DFT results

When a neutral magnesium-site vacancy in ordered Mg₀.₅Cd₀.₅Se in I4̄2d (supercell of 32 atoms) is calculated with GGA-PBEsol (remark: doubtful: the moment doesn't fit the electron count, so bands are partly filled on this k-mesh), the net spin moment of the cell is 0.590 μB and the largest spin moment on one atom is 0.060 μB.
When Au substituting for Co in TaCo2 in Fd-3m (1 in 16) is calculated with GGA-PBE (remark: doubtful), the net spin moment of the cell is 3.72 μB.
We ran mBJ on an antimony dopant on a silicon site in LiSi₂N₃ in Cmc2₁ (sublattice concentration 1/12) and found that its net spin moment of the cell is 1 μB and its largest spin moment on one atom is 0.292 μB.
We ran HSE03 on a neutral interstitial fluorine atom in ordered MoS₀.₅Se₁.₅ in P3m1 (supercell of 24 atoms) (remark: doubtful) and found that its net spin moment of the cell is 0.500 μB and its largest spin moment on one atom is 0.095 μB.
We ran DFT-LDA on a neutral Si vacancy (site 1 of 2) in GeSi3O8 in Cmmm (24-atom cell) (remark: doubtful: the moment doesn't fit the electron count, so bands are partly filled on this k-mesh) and found that its net spin moment of the cell is 3.367 μB and its largest spin moment on one atom is 0.425 μB.
We ran GGA-PBEsol on a neutral zirconium-site vacancy in ordered Hf₀.₅Zr₀.₅O₂ in Cmmm (supercell of 24 atoms) (remark: doubtful: the moment doesn't fit the electron count, so bands are partly filled on this k-mesh) and found that its net spin moment of the cell is 2.333 μB and its largest spin moment on one atom is 0.270 μB.
When a phosphorus dopant on an oxygen site in rutile germanium(IV) oxide (sublattice concentration 1/16) is calculated with GGA-PBEsol, the net spin moment of the cell is 1 μB and the largest spin moment on one atom is 0.357 μB.
When a neutral Si vacancy in SrSiO3 in Pm-3m (40-atom cell) is calculated with r²SCAN+rVV10 (remark: doubtful: the moment doesn't fit the electron count, so bands are partly filled on this k-mesh), the net spin moment of the cell is 2.966 μB and the largest spin moment on one atom is 0.195 μB.
When a neutral gallium-site vacancy in GaCu₂AlO₄ in P3̄m1 (supercell of 32 atoms) is calculated with GGA-PBEsol, the net spin moment of the cell is 3 μB and the largest spin moment on one atom is 0.232 μB.
We ran DFT-LDA on a selenium dopant on a bromine site in a sheet of MoAsBr (sublattice concentration 1/12) (remark: doubtful) and found that its net spin moment of the cell is 0.000 μB and its largest spin moment on one atom is 0.000 μB.
When As substituting for S in tetragonal SiS2 in I-42d (6.25% As) is calculated with GGA-PBE, the net spin moment of the cell is 0.999 μB and the largest spin moment on one atom is 0.362 μB.
We ran DFT-LDA on a neutral N vacancy in layered hexagonal AlN in P63/mmc (32-atom cell) (remark: doubtful) and found that its net spin moment of the cell is 0.103 μB and its largest spin moment on one atom is 0.006 μB.